Simulation summary

Q: What does DFT (r2SCAN) give for La4Cu3RhO12 (P-1)?
A: The magnetic moment per atom is 0.10 μB/atom.

Task: estimate the DFT (r2SCAN) result for Ru(CN)2 (P-31m).
Answer: magnetic moment per atom 0.00 μB/atom

Q: What does DFT (r2SCAN) give for K2MoCl4 (P4/mmm)?
A: The magnetic moment per atom is 0.00 μB/atom.

Q: What does DFT (r2SCAN) give for CaAlSiF (P4/nmm)?
A: The magnetic moment per atom is 0.00 μB/atom.

Task: estimate the DFT (r2SCAN) result for BaMo3Sb3 (P6_3/m).
Answer: magnetic moment per atom 0.00 μB/atom

Q: What does DFT (PBE) give for WC-type VN?
A: The magnetic moment per atom is 0.00 μB/atom.

Q: What does DFT (r2SCAN) give for SrReRhSi2 (P4/nmm)?
A: The magnetic moment per atom is 0.00 μB/atom.

Task: estimate the DFT (PBE) result for Rh2FeGa (Fm-3m).
Answer: magnetic moment per atom 1.06 μB/atom

Q: What does DFT (r2SCAN) give for LiOH·2H2O (P1)?
A: The magnetic moment per atom is 0.00 μB/atom.

Task: estimate the DFT (r2SCAN) result for AcTcGe (P4/nmm).
Answer: magnetic moment per atom 0.00 μB/atom

Task: estimate the hybrid DFT (HSE06) result for Sr3B4O6F6 (C2).
Answer: magnetic moment per atom 0.00 μB/atom

Q: What does DFT (PBEsol) give for Mg2Ni20B7 (Fm-3m)?
A: The magnetic moment per atom is 0.00 μB/atom.